| Formula | Symmetry | Method | Formation energy from the elements [eV atom⁻¹] |
|---|---|---|---|
| Hf(CN₂)₂ | P4₂/mnm, No. 136 | DFT (PBE) | -0.5 |
| Ta₅NiGa₃ | P6₃/mcm, No. 193 | r²SCAN+rVV10 | -0.3 |